r2SCAN meta-GGA predicts that Hg2MnHf in P4/nmm has a bulk modulus K of 84 GPa. r2SCAN meta-GGA predicts that ZrCa2O3 in P63/mmc has a bulk modulus K of 153 GPa. r2SCAN+rVV10 predicts that SnSr3Se2S2 in P31 has a bulk modulus K of 43 GPa. r2SCAN meta-GGA gives AlBe4Ir in F-43m a bulk modulus K of 192 GPa. r2SCAN meta-GGA predicts that AuNiCa2 in P-1 has a bulk modulus K of 49 GPa. r2SCAN meta-GGA predicts that Al6Ag2AsP3S4 in Pmc21 has a bulk modulus K of 76 GPa. r2SCAN meta-GGA predicts that Au2CuZr6 in P-62m has a bulk modulus K of 121 GPa. r2SCAN meta-GGA predicts that ZrPaSrNaO6 in P21 has a bulk modulus K of 115 GPa. r2SCAN meta-GGA gives Ti9Ni2Ru18B8 in P4/mbm a bulk modulus K of 260 GPa. r2SCAN meta-GGA gives YTiSi in I4/mmm a bulk modulus K of 91 GPa. r2SCAN meta-GGA predicts that Hf3GeSi5 in Cmcm has a bulk modulus K of 133 GPa. r2SCAN+rVV10 gives SnScBiO6 in P42nm a bulk modulus K of 183 GPa. r2SCAN meta-GGA gives Mo2ZrO8 in P4/nnc a bulk modulus K of 51 GPa. In the lab, Mo2ZrO8 (α, P-31c) shows a bulk modulus of 17 GPa. r2SCAN meta-GGA gives Zn12Y in I4/mmm a bulk modulus K of 95 GPa. r2SCAN meta-GGA predicts that Au2Ta5TiHf2 in Pmma has a bulk modulus K of 168 GPa. r2SCAN+rVV10 predicts that ordered Hf0.75Zr0.25S2 in R-3m has a bulk modulus K of 50 GPa.